First-principles data

HSEsol run on Sn2PbGeSe4, ultrathin sheet (remark: doubtful: it includes the strain energy of another functional's geometry) finished: E_mix (reference: SnGeSe2 and SnPbSe2 sheets of the same type) = -0.732 meV/atom